First-principles data

We ran SCAN on a tin substitutional on antimony (SnSb) (site 1 of 2) in Ca8BiSb5 (space group I-4) (1/10 substitution) and found that its DOS within ~0.4 eV of EF is 0.494 states/eV per atom.
When a calcium substitutional on magnesium (CaMg) in Mg3Y3Au2Al (space group P31m) (1/9 substitution) is calculated with LDA, the DOS within ~0.4 eV of EF is 0.661 states/eV per atom.
When a neutral tin-on-niobium antisite defect (SnNb) (14-fold site) in Nb6FeSn2 (space group P31m) (27-atom host supercell) is calculated with HSE06, the DOS within ~0.4 eV of EF is 0.506 states/eV per atom.
We ran PBEsol on La3YSb3Bi (space group Immm) (remark: doubtful: the average over energy may be far from the value at the Fermi level itself, and can even change the other way) and found that its DOS within ~0.4 eV of EF is 0.202 states/eV per atom.
When a neutral H interstitial in Fr2CuF6 (space group Fm-3m) (36-atom cell) is calculated with PBEsol (remark: doubtful: the cell isn't fully relaxed), the DOS within ~0.4 eV of EF is 0.332 states/eV per atom, the spin polarization P close to the Fermi level is 48.38 %, the cell spin magnetic moment is 3.333 Bohr magnetons and the maximum local spin moment is 0.522 Bohr magnetons.
We ran r²SCAN+D3(BJ)+SOC on Ta2NbWS8 (space group Pmm2) and found that its DOS within ~0.4 eV of EF is 0.486 states/eV per atom.
We ran r²SCAN+SOC on a neutral Ga vacancy (5-fold site) in Y2AuCu4Ga3 (space group P-4m2) (30-atom cell) and found that its DOS within ~0.4 eV of EF is 0.501 states/eV per atom.
When a nickel substitutional on gold (NiAu) in La2Au (space group Pnma) (1/8 substitution) is calculated with HSE06, the DOS within ~0.4 eV of EF is 0.753 states/eV per atom.